Simulation summary

At the r²SCAN level, CaZn3Al2 (P6/mmm) shows a shear modulus G of 44 GPa and an elastic modulus of 108 GPa.
According to the study of a defect (r2SCAN, against HSE06's band edges, with one trapped carrier's self-interaction removed), Ca on La's site in La2SnO5 (Pnma) has a defect formation enthalpy at mid-gap E_F under the growth conditions most favourable to the defect of 0.83 eV.
According to r²SCAN, CaIrZn (Cmcm) has a compression modulus of 96 GPa.
According to r²SCAN, the (103) surface plane of BaPtAl3 (I4mm) has a surface energy of 0.89 J m⁻².